Calculated properties

Within binary-encounter-Bethe (BEB) theory on G0W0 levels//ωB97X-D3(BJ), gaseous RuBr(CO)2 (name: bromodicarbonylruthenium) (remark: not checked against measurements) is found to have an electron-impact ionisation rate coefficient for Maxwellian electrons at kT = 2 eV of 5.5e-16 m³/s, an electron-impact ionisation rate coefficient for Maxwellian electrons at kT = 3 eV of 4.1e-15 m³/s, an electron-impact ionisation rate coefficient for Maxwellian electrons at kT = 5 eV of 2.4e-14 m³/s and an electron-impact ionisation rate coefficient for Maxwellian electrons at kT = 10 eV of 1.1e-13 m³/s.
Within binary-encounter-Bethe (BEB) theory on G0W0 levels//ωB97X-D3(BJ), gaseous SiI(OMe)2 (name: iododimethoxosilicon) (remark: not checked against measurements) is found to have an electron-impact ionisation rate coefficient for Maxwellian electrons at kT = 2 eV of 7.1e-16 m³/s, an electron-impact ionisation rate coefficient for Maxwellian electrons at kT = 3 eV of 5e-15 m³/s, an electron-impact ionisation rate coefficient for Maxwellian electrons at kT = 5 eV of 2.9e-14 m³/s and an electron-impact ionisation rate coefficient for Maxwellian electrons at kT = 10 eV of 1.3e-13 m³/s.
gaseous SF4Cl (name: chlorotetrafluorosulfur) was studied in binary-encounter-Bethe (BEB) theory on G0W0 levels//ωB97X-D3(BJ) (remark: not checked against measurements), where its electron-impact ionisation rate coefficient for Maxwellian electrons at kT = 2 eV equals 7.7e-17 m³/s, its electron-impact ionisation rate coefficient for Maxwellian electrons at kT = 3 eV equals 8.8e-16 m³/s, its electron-impact ionisation rate coefficient for Maxwellian electrons at kT = 5 eV equals 7.7e-15 m³/s and its electron-impact ionisation rate coefficient for Maxwellian electrons at kT = 10 eV equals 5.2e-14 m³/s.
gaseous Ti(CF3)4 (name: tetrakis(trifluoromethyl)titanium) was studied in binary-encounter-Bethe (BEB) theory on G0W0 levels//ωB97X-D3(BJ) (remark: not checked against measurements), where its electron-impact ionisation rate coefficient for Maxwellian electrons at kT = 2 eV equals 9e-17 m³/s, its electron-impact ionisation rate coefficient for Maxwellian electrons at kT = 3 eV equals 1.2e-15 m³/s, its electron-impact ionisation rate coefficient for Maxwellian electrons at kT = 5 eV equals 1.2e-14 m³/s and its electron-impact ionisation rate coefficient for Maxwellian electrons at kT = 10 eV equals 9.2e-14 m³/s.
gaseous AlCpMe2 (name: (cyclopentadienyl)dimethylaluminium) was studied in binary-encounter-Bethe (BEB) theory on G0W0 levels//ωB97X-D3(BJ) (remark: not checked against measurements), where its electron-impact ionisation rate coefficient for Maxwellian electrons at kT = 2 eV equals 8e-16 m³/s, its electron-impact ionisation rate coefficient for Maxwellian electrons at kT = 3 eV equals 5.7e-15 m³/s, its electron-impact ionisation rate coefficient for Maxwellian electrons at kT = 5 eV equals 3.4e-14 m³/s and its electron-impact ionisation rate coefficient for Maxwellian electrons at kT = 10 eV equals 1.6e-13 m³/s.
Within binary-encounter-Bethe (BEB) theory on G0W0 levels//ωB97X-D3(BJ), gaseous TeH(SiH3) (name: hydrido(silyl)tellurium) (remark: not checked against measurements) is found to have an electron-impact ionisation rate coefficient for Maxwellian electrons at kT = 2 eV of 6.7e-16 m³/s, an electron-impact ionisation rate coefficient for Maxwellian electrons at kT = 3 eV of 4.4e-15 m³/s, an electron-impact ionisation rate coefficient for Maxwellian electrons at kT = 5 eV of 2.3e-14 m³/s and an electron-impact ionisation rate coefficient for Maxwellian electrons at kT = 10 eV of 9.9e-14 m³/s.
gaseous Te(tBu) (name: (tert-butyl)tellurium) was studied in binary-encounter-Bethe (BEB) theory on G0W0 levels//ωB97X-D3(BJ) (remark: not checked against measurements), where its electron-impact ionisation rate coefficient for Maxwellian electrons at kT = 2 eV equals 1.1e-15 m³/s, its electron-impact ionisation rate coefficient for Maxwellian electrons at kT = 3 eV equals 6.6e-15 m³/s, its electron-impact ionisation rate coefficient for Maxwellian electrons at kT = 5 eV equals 3.4e-14 m³/s and its electron-impact ionisation rate coefficient for Maxwellian electrons at kT = 10 eV equals 1.5e-13 m³/s.
gaseous iPr-amd (name: the neutral radical of the N,N'-diisopropylacetamidinato ligand) was studied in binary-encounter-Bethe (BEB) theory on Hartree-Fock orbitals with an ωB97M-V threshold (remark: not checked against measurements), where its electron-impact ionisation rate coefficient for Maxwellian electrons at kT = 2 eV equals 4.3e-16 m³/s and its electron-impact ionisation rate coefficient for Maxwellian electrons at kT = 3 eV equals 3.6e-15 m³/s.
Within binary-encounter-Bethe (BEB) theory on Hartree-Fock orbitals with an ωB97M-V threshold, gaseous MoF2(OH) (name: difluoro(hydroxo)molybdenum) (remark: not checked against measurements) is found to have an electron-impact ionisation rate coefficient for Maxwellian electrons at kT = 2 eV of 1.4e-16 m³/s, an electron-impact ionisation rate coefficient for Maxwellian electrons at kT = 3 eV of 1.1e-15 m³/s and an electron-impact ionisation rate coefficient for Maxwellian electrons at kT = 5 eV of 7.3e-15 m³/s.
Within binary-encounter-Bethe (BEB) theory on G0W0 levels//ωB97X-D3(BJ), gaseous TiH2F (name: fluorodihydridotitanium) (remark: not checked against measurements; an electronic state is unsure) is found to have an electron-impact ionisation rate coefficient for Maxwellian electrons at kT = 2 eV of 1.6e-16 m³/s, an electron-impact ionisation rate coefficient for Maxwellian electrons at kT = 3 eV of 1.3e-15 m³/s, an electron-impact ionisation rate coefficient for Maxwellian electrons at kT = 5 eV of 8.3e-15 m³/s and an electron-impact ionisation rate coefficient for Maxwellian electrons at kT = 10 eV of 4.1e-14 m³/s.
Within binary-encounter-Bethe (BEB) theory on G0W0 levels//ωB97X-D3(BJ), gaseous GaO(OH) (name: hydroxooxogallium) (remark: not checked against measurements) is found to have an electron-impact ionisation rate coefficient for Maxwellian electrons at kT = 2 eV of 1.5e-16 m³/s, an electron-impact ionisation rate coefficient for Maxwellian electrons at kT = 3 eV of 1.3e-15 m³/s, an electron-impact ionisation rate coefficient for Maxwellian electrons at kT = 5 eV of 8.4e-15 m³/s and an electron-impact ionisation rate coefficient for Maxwellian electrons at kT = 10 eV of 4.4e-14 m³/s.
gaseous TaCl3I (name: trichloroiodotantalum) was studied in binary-encounter-Bethe (BEB) theory on G0W0 levels//ωB97X-D3(BJ) (remark: not checked against measurements), where its electron-impact ionisation rate coefficient for Maxwellian electrons at kT = 2 eV equals 7.8e-16 m³/s, its electron-impact ionisation rate coefficient for Maxwellian electrons at kT = 3 eV equals 5.6e-15 m³/s, its electron-impact ionisation rate coefficient for Maxwellian electrons at kT = 5 eV equals 3.4e-14 m³/s and its electron-impact ionisation rate coefficient for Maxwellian electrons at kT = 10 eV equals 1.6e-13 m³/s.